At the HSE06 with spin-orbit coupling where it matters, at 300 K level, AlGa3N4 (Pm, no. 6) shows a HSE06 electron DOS mass of 0.24 m0.
At the HSE06 with spin-orbit coupling where it matters, at 300 K level, wurtzite-derived Zn2PN3 shows a HSE06 electron DOS mass of 0.34 m0.
According to HSE06 with spin-orbit coupling where it matters, at 300 K, CaBa2P2 (P2_1/c, no. 14) has a HSE06 electron DOS mass of 1.96 m0.
At the HSE06 with spin-orbit coupling where it matters, at 300 K level, Zn5Se4S (R3m, no. 160) shows a HSE06 electron DOS mass of 0.15 m0.